## a Ga vacancy with added H near the interface of amorphous Al2O3 on amorphous InGa3Zn2O8, 2.2 Å into the amorphous InGa3Zn2O8 from interface 1
HISS results
remark: one site in one model; shallow levels aren't counted; the defect moves or rebonds away from this site; includes a wider rearrangement of the stack
equilibrium charge state for EF = E_VBM of a-InGa₃Zn₂O₈: 2 e
thermodynamically stable charge state for EF at the a-InGa₃Zn₂O₈ CBM: -2 e